Simulation summary

- W2MnB2 (space group P4/mbm): DFT-PBEsol (remark: not the ground state) mean density of states in a window of roughly ±0.4 eV centred on E<sub>F</sub> 0.539 states/eV per atom, DOS spin polarization near E<sub>F</sub> 17.48 %, largest local magnetic moment (spin contribution) 1.752 μ_B
- tetragonal Ti<sub>4</sub>CoZn<sub>3</sub> (space group P4/mmm, tetragonal): HSEsol mean density of states in a window of roughly ±0.2 eV centred on E<sub>F</sub> 0.439 states/eV per atom
- tetragonal RhPd<sub>8</sub> (space group I4/mmm, tetragonal): optB86b-vdW mean density of states in a window of roughly ±0.4 eV centred on E<sub>F</sub> 1.793 states/eV per atom
- SrS2 (space group C2/c), (010) surface, 6.7 Å film: DFT-r2SCAN VBM depth below vacuum 4.08 eV
- Ge2ZrF8 (space group C2/m): rev-vdW-DF2 atomic volume 15.8 Å³/atom
- MnP-type rhodium monoarsenide(100) surface, 8.4 Å thick film: DFT (LDA) calculated VBM–CBM gap 0.00 eV; vs measured: bulk RhAs (B31, Pnma): band gap = 0 eV (a metal, no gap)
- monoclinic ordered Sc<sub>0.5</sub>Ga<sub>0.25</sub>Al<sub>0.25</sub>N(010) surface (space group C2/m, monoclinic), 6.1 Å thick film: EV93 calculated direct band gap 1.446 eV
- orthorhombic ordered Mg<sub>0.5</sub>Zn<sub>0.5</sub>Se (space group Pmn2<sub>1</sub>, orthorhombic): DFT-r2SCAN formation energy -1.15 eV atom⁻¹
- hexagonal Ti<sub>3</sub>GeN<sub>2</sub> (space group P6<sub>3</sub>/mmc, hexagonal): DFT-r2SCAN lattice parameter a 3.001 Å, c lattice constant 17.86 Å
- monoclinic YZn<sub>12</sub> (space group C2/m, monoclinic), Ga<sub>Zn</sub> (site 3 of 3), substitution level 1/24: r2SCAN+SOC mean density of states in a window of roughly ±0.4 eV centred on E<sub>F</sub> 0.199 states/eV per atom
- Tl2PdCl3Br (space group Amm2), Pb substituting for Tl, 1 in 8: DFT-r2SCAN lattice parameter a 4.162 Å, b-axis lattice constant 10.39 Å, c lattice constant 10.00 Å, ⟨d⟩ from the doped site to its 8 NNs 3.096 Å, per-atom volume change ΔV/V<sub>0</sub> -2.915 %
- monoclinic BaH<sub>4</sub>O<sub>2</sub>Br<sub>2</sub>(001) surface (space group C2/c, monoclinic), 7.6 Å thick film: DFT-HSE06 VBM depth below vacuum 7.23 eV
- Sc2Sb2Se3Te3 (space group Cm), sheet, 1 layer: DFT (LDA) (remark: doubtful) electron affinity 4.31 eV
- monoclinic Ag<sub>8</sub>Zn<sub>2</sub>Ga (space group C2/m, monoclinic): HSEsol mean density of states in a window of roughly ±0.4 eV centred on E<sub>F</sub> 0.233 states/eV per atom
- CsMnF4 (space group P4/n): DFT-r2SCAN calculated largest gap near E<sub>F</sub> 1.491 eV, calculated E<sub>LUMO</sub> − E<sub>HOMO</sub> 1.491 eV
- SrCuNiP2 (space group I-4m2), (100) surface, 10.0 Å film: DFT-HSE06 (remark: doubtful: it includes the strain energy of another functional's geometry) surface energy 1.04 J/m^2